compound & space group & case & functional & remark & result \\
\hline
SiH2I2 adsorbed on Si-terminated HfSi(210) (axes b < c < a) & - & - & detailed balance with unit sticking on r2SCAN+rVV10//rev-vdW-DF2 & the same calculation in rev-vdW-DF2 missed its lab check on binding energies; some starts fell apart, so it may be short-lived & log10(k$_{des}$/s⁻¹) at 200 °C -5.2; log10(k$_{des}$/s⁻¹) at 300 °C -1.3; log10(k$_{des}$/s⁻¹) at 400 °C 1.4 \\
uncovered (0001) face of ruthenium & - & In atom (in C2H6In; bonded to 2 C, and to 3 Ru of the surface) of the adsorbed product of the step InMe3 → InMe2* + Me*, adsorbed at an areal density of 0.99/nm² & r2SCAN on r2SCAN+rVV10 geometries & the product may have lower forms & net Bader charge of the indium atom in the ground state 0.85 e; Q$_{Bader}$ of In (final state, incl. core-hole charge) 0.94 e; adsorbate Bader electron gain in the core-hole state (overstates charge transfer) 0.89 \\
one Cu atom on defect-free freestanding single-layer 1H-MoTe$_2$ & - & at the first-order saddle point of the penetration path & r2SCAN+rVV10 & - & perpendicular distance from the mid-plane of the sheet 2.51 Å; Bader partial charge of copper 0.23 e; Hirshfeld moment on Cu 0.02 Bohr magnetons; total spin moment of the cell 1 Bohr magnetons; shortest Cu–Te interatomic distance 2.38 Å; ΔE$_{def}$(sheet) 0.72 eV \\
non-crystalline Al$_3$O$_3$N & - & one H2 molecule, at the migration bottleneck of one glass model, inside a ring with 4 Al, 1 N and 3 O members, centred 0.94 Å from the nearest atom before gas insertion, tightest contact 1.60 Å from guest H to host O & rev-vdW-DF2 on r2SCAN+rVV10 geometries & not checked against measurements; a learned potential made the glass; bonds of the glass change; for the intact gas, which may also react with the glass & energy barrier for permeation from the gas phase to the highest saddle point on the most favourable path through the glass 2.48 eV; diffusion barrier (highest point on the lowest-barrier path through the glass, relative to the lowest-energy site) 2.04 eV \\
gas-phase reaction SiMe(NMe2)3 + HF → SiF(NMe2)3 + CH4 & - & - & transition-state theory on ωB97M(2)//PBE0-D3(BJ) & not checked against measurements; the barrier from the reactants' complex may be much higher & log10 of the reaction frequency per molecule (s⁻¹) in 100 Pa of co-reactant at 200 °C -15.2; log10 of the reaction frequency per molecule (s⁻¹) in 100 Pa of co-reactant at 300 °C -12.2; log10 of the reaction frequency per molecule (s⁻¹) in 100 Pa of co-reactant at 400 °C -10.1 \\
Zr at the Σ9 (221)[1-10] symmetric tilt grain boundary in bcc Mo & - & one solute atom per 0.89 nm² & DFT-PBEsol & the same calculation in r2SCAN missed its lab check & energy change on moving the solute from a substitutional site in bulk Mo to the most stable segregation site -1.35 eV \\
amorphous SiO2 with 4.1 OH per nm² & - & reaction O-H* + HfCl4 → O-HfCl3* + HCl at a full inhibitor layer of butanoic acid (bound by nPrCOOH + OH* → C4H7O2* + H2O; 3.4 per nm²), 1.45 nm² cell, gas at 10 Pa & transition-state theory on HSE06-D3(BJ)//r2SCAN+rVV10 & not checked against measurements; from a constrained structure, not a true saddle; one patch of a glass that a learned potential made; the slab has a lower form; with estimated vibrations & log10 of the net turnover frequency in s⁻¹ at 150 °C, neglecting competing reactions -12.2; log10 of the net turnover frequency in s⁻¹ at 250 °C, neglecting competing reactions -7.4; log10 of the net turnover frequency in s⁻¹ at 350 °C, neglecting competing reactions -4.7 \\
the gas-phase dissociative electron attachment e⁻ + BMe2(OSiH3) → BMe(OSiH3) + CH3⁻ & - & - & B2GP-PLYP-D3(BJ)//ωB97X-D3(BJ) & not checked against measurements & thermochemical threshold E$_{th}$(0 K) 4.30 eV \\
single gas-phase pair of neutral K and Xe atoms & - & lowest electronic state found, unrestricted calculation & scalar-relativistic Hartree-Fock & unlike r2SCAN's & N↑ − N↓ at 0.25 Å separation 3 \\
wurtzite AlN co-doped with Mg (8.33% of cation sites) and Ge (8.33% of cation sites) & - & zero pressure, one Al$_{40}$Mg$_4$Ge$_4$N$_{48}$ SQS & DFT-HSE06 & the same calculation in r2SCAN+rVV10 missed its lab check & basal-plane high-frequency permittivity ε$_∞$,11, 3 ∥ c 4.23; high-frequency dielectric constant parallel to the c axis 4.41 \\
initially bare bixbyite Y2O3(111), after replacing 0.5 O per nm² by 2 Cl each & - & reaction O(surface) + Cl2(g) → 2 Cl(surface) + 1/2 O2(g), 1.94 nm² cell & RPBE//r2SCAN+rVV10 & not checked against measurements & average ΔE of reaction over the coverage range from zero to the present coverage -2.45 eV \\
melt-quenched amorphous InGaZnO$_4$ (quench rate 270 K/ps) & - & O atom (bonded to 1 In, 1 Ga and 1 Zn; 3.11 Å from the defect) at an O vacancy (charge +2; the missing O was bonded to 2 In and 1 Ga; nearest metals Ga at 2.1 Å, In at 2.4 Å, In at 2.8 Å, Ga at 3.5 Å and In at 3.8 Å) & DFT-r2SCAN & not checked against measurements; a learned potential made the glass; includes a lasting rearrangement of the glass; without the cell's charged background, about 0.2 eV higher per unit of positive charge; with the core hole its sign may differ & initial-state ΔBE(O 1s) vs. the O mean in the defect-free film -0.14 eV; initial-state contribution to the O 1s binding energy shift, referenced to the same atom with no defect present 0.01 eV \\
h-BN & P63/mmc & C on B's site next to interstitial H, at the measured lattice, charge 0, C3v symmetry, atom: the defect's C, with 1 H and 3 N as neighbours & DFT-r2SCAN & - & largest wavenumber from the one-atom partial Hessian (rest of the lattice frozen) 1134 cm-1; Einstein-oscillator wavenumber ν̃_E for one atom vibrating along its second-stiffest axis in an otherwise rigid lattice 985 cm-1; lowest principal Einstein frequency of the atom with the rest of the lattice held fixed 984 cm-1 \\
an isolated pair of neutral Rb and Mo atoms & - & lowest electronic state found, head-on collision, by centre-of-mass energy & scalar-relativistic LDA & not checked against measurements & internuclear separation at closest approach for E = 1 eV 2.210 Å; internuclear separation at closest approach for E = 3 eV 1.986 Å; internuclear separation at closest approach for E = 10 eV 1.701 Å; internuclear separation at closest approach for E = 30 eV 1.445 Å; internuclear separation at closest approach for E = 100 eV 1.155 Å; internuclear separation at closest approach for E = 300 eV 0.903 Å \\
amorphous In-Ga-Zn oxide (In:Ga:Zn = 2:1:3) & - & O atom (bonded to 1 In, 1 Ga and 1 Zn; 3.39 Å from the defect) at interstitial H (charge -1; as H on metal; nearest metals Zn at 1.6 Å, Zn at 1.7 Å, In at 2.9 Å, In at 3.1 Å and Zn at 3.3 Å) & DFT-r2SCAN & not checked against measurements; a learned potential made the glass; usually not the lowest form at this charge; without the cell's charged background, about 0.2 eV higher per unit of positive charge; with the core hole its sign may differ & initial-state ΔBE(O 1s) vs. the O mean in the defect-free film -0.51 eV; initial-state contribution to the O 1s binding energy shift, referenced to the same atom with no defect present 0.01 eV \\
the bcc W(110) / about 10 Å of melt-quenched W5Si3 / bcc W(110) junction & - & the lowest in energy of 3 small samples, listed from the bottom up, close-packed rows parallel & LAK + Landauer transport & the same calculation in r2SCAN missed its lab check on sharp joins of pure metals; a learned potential made the glass; the film has at least partly crystallized & RA 3.53 fΩ m²; mean electron reflectance 71.2 %; ballistic Landauer conductance per unit area 0.2015 ×10¹⁵ S/m² \\
CH3CH(CH3)NH adsorbed on Al/Ni-terminated NiAl(110) & - & - & optB88-vdW//rev-vdW-DF2 & the same calculation in rev-vdW-DF2 missed its lab check & ΔE$_{form}$ with CH$_4$, NH$_3$ and H$_2$ gases as the energy reference 1.29 eV \\
Cl-covered Si(001)-2×1 with rebonded SB steps & - & reaction Si2H6(g) + Cl* → SiH3* + SiH3Cl(g) (exchange with a surface group; the two bonds swap partners) at a surface Si atom that is rebonded to a step, 4.73 nm² cell & RPBE//r2SCAN+rVV10 & not checked against measurements & activation barrier relative to the adsorbed state 2.76 eV; transition-state energy relative to the separated reactants 3.04 eV \\
near-interfacial V_O defect with one N atom added, a-HfO$_2$ on a-In$_3$GaZn$_2$O$_8$ & - & a-In$_3$GaZn$_2$O$_8$ side of interface 1, d = 2.9 Å & DFT-HSE06 & one site in one model; shallow levels aren't counted; includes a wider rearrangement of the stack; its depth differs with its charge & equilibrium trap charge state with E$_F$ at E$_v$ of a-In$_3$GaZn$_2$O$_8$ 4 e; charge state of lowest formation energy at the conduction band minimum of amorphous In$_3$GaZn$_2$O$_8$ -1 e \\
electron-induced loss of a singly charged chlorine cation from gas-phase Al(CF$_3$)Cl$_2$ leaving neutral Al(CF$_3$)Cl and 2 free electrons & - & - & B2GP-PLYP-D3(BJ)//ωB97X-D3(BJ) & not checked against measurements & thermochemical threshold E$_{th}$(0 K) 17.82 eV \\
In-Ga-Zn oxide (amorphous, 1:2:1 metal atomic ratio) & - & Ga atom (bonded to 4 O; to 5 O without the defect; 2.37 Å from the defect) at an O vacancy holding one H (charge +1; as H on metal; the missing O was bonded to 1 In, 2 Ga and 1 Zn; nearest metals Zn at 1.9 Å, In at 2.0 Å, Ga at 2.4 Å, Ga at 2.9 Å and Ga at 3.2 Å) & LAK on r2SCAN geometries & such values missed their lab check; a learned potential made the glass; includes a lasting rearrangement of the glass & gallium-71 quadrupolar coupling C_Q 24.2 MHz \\
bare C54-phase TiSi$_2$(001) & - & reaction [C2H6N]* + Ru(tmm)(CO)3 → [C2H6N]Ru(tmm)(CO)2* + CO (Ru(tmm)(CO)3 = tricarbonyl(trimethylenemethane)ruthenium) at a full inhibitor layer of bis(dimethylamino)dimethylsilane (bound by SiMe2(NMe2)2 → SiC4H12N* + C2H6N*; 1.3 per nm²), 1.57 nm² supercell & r2SCAN+rVV10 & not checked against measurements; the slab has a lower form & ΔE, separated reactants → separated products 2.06 eV \\
monoclinic Al$_7$InN$_8$ & Cm, monoclinic & Ir$_\text{Al}$, ordered alloy, Wyckoff position 4b coordinated by 4 N atoms at 1.90 Å on average, with Ir and Al chemical potentials of -1.17 and -3.06 eV referenced to the pure elements & r2SCAN with HSE06 band edges & not checked against measurements & formation energy (charge +2, Fermi level at VBM) 1.91 eV; formation energy (charge +1, Fermi level at VBM) 3.31 eV; formation energy (charge 0, Fermi level at VBM) 5.54 eV; formation energy (charge -1, Fermi level at VBM) 8.71 eV; formation energy (charge -2, Fermi level at VBM) 12.60 eV; ΔH$_f$ (E$_F$ = E$_{VBM}$ + E$_g$/2) 5.54 eV \\
V_O near an interface of HfO$_2$/SiO$_2$/Si(110) & - & 2.9 Å into the amorphous HfO2 from interface 2, the first interface of SiO2 with HfO2, at a site bonded to 4 Hf, Fermi level at the VBM of Si, against O2 molecules & DFT-HSE06 & one site in one model; the defect moves or rebonds away from this site; a lower structure may be missing; not checked against measurements & formation energy of the +2 charge state 2.27 eV \\